Computed values

GGA-PBE gives a neutral vacancy on the N sublattice (VN) in willemite-II silicon nitride (space group #220) (28-atom supercell, N-rich conditions) (remark: doubtful) a ΔEf of 5.00 eV.

GGA-PBEsol gives a neutral Cd-on-Zn antisite in CdZnAsCl (space group R3m) (28-atom cell, from the pure elements) a ΔEf of 0.35 eV.

revTPSS predicts that neutral interstitial O (O_{i}) in Zr3Cu2Zn (space group #227) (24-atom cell, μi = μi(pure element)) (remark: doubtful: it includes the strain energy of another functional's geometry) has a ΔEf of -6.27 eV.

GGA-PBEsol gives a neutral vacancy on the As sublattice (VAs) (4-fold site) in CsCd4As3 (space group #166) (32-atom cell, μi = μi(pure element)) a ΔEf of 1.33 eV.

DFT-LDA gives a neutral vacancy on the Se sublattice (VSe) (next to 3 W) in WTaSe4 (space group #187) (24-atom cell, μi = μi(pure element)) (remark: doubtful: it includes the strain energy of another functional's geometry) a ΔEf of 4.00 eV.

PET-OMat-S (machine-learned potential) gives a neutral vacancy on the Al sublattice (VAl) (site 1 of 3) in Al3B5N8 (space group #8) (32-atom cell, μi = μi(pure element)) a ΔEf of 6.81 eV.

MACE-MPA-0 (machine-learned potential) predicts that a neutral vacancy on the Na sublattice (VNa) (site 2 of 3) in Na3GdBr6 (space group #146) (30-atom cell, μi = μi(pure element)) has a ΔEf of 2.83 eV.

r²SCAN gives a neutral vacancy on the N sublattice (VN) (site 2 of 6) in ScAl5N6 (space group #8) (36-atom cell, μi = μi(pure element)) (remark: doubtful: it includes the strain energy of another functional's geometry) a ΔEf of 4.73 eV.

GGA-PBEsol gives a neutral vacancy on the S sublattice (VS) (site 2 of 6) in Cd2HgS3 (space group #156) (36-atom cell, μi = μi(pure element)) a ΔEf of 1.64 eV.

GGA-PBE gives a neutral Ti antisite on the Ni site (TiNi) (next to 12 Al) in Ti2TaNi2Al11 (space group #99) (32-atom cell, μi = μi(pure element)) a ΔEf of 0.51 eV.

SevenNet-l3i5 (machine-learned potential) gives a neutral Al-on-Cu antisite in AlCu (space group C2/m) (36-atom cell, Al-rich) a ΔEf of -0.51 eV.

SCAN predicts that a neutral vacancy on the Ge sublattice (VGe) in GeSi5 (space group #156) (24-atom supercell, Ge-rich conditions) (remark: doubtful: it includes the strain energy of another functional's geometry) has a ΔEf of 3.82 eV.

r²SCAN predicts that a neutral In vacancy in AgCuIn4 (space group I422) (24-atom cell, from the pure elements) has a ΔEf of 0.58 eV.

PET-OMat-S (machine-learned potential) predicts that a neutral vacancy on the Si sublattice (VSi) in Ti2SiGe (space group #10) (+1.5% biaxial strain in the (001) plane of the ordered structure, 24-atom supercell, referenced to the pure elements) has a ΔEf of 2.00 eV.

PW91 gives a neutral vacancy on the I sublattice (VI) (site 1 of 3) in NaAlI4 (sodium tetraiodoaluminate) (space group #62) (24-atom cell, μi = μi(pure element)) (remark: doubtful: it includes the strain energy of another functional's geometry) a ΔEf of 2.56 eV.

PET-OMat-S (machine-learned potential) predicts that a neutral vacancy on the B sublattice (VB) in BN (boron nitride) (space group #36) (in-plane strain: -3% biaxial, plane: (10-10), cell size: 32 atoms, μ_N at the N-rich limit) has a ΔEf of 5.70 eV.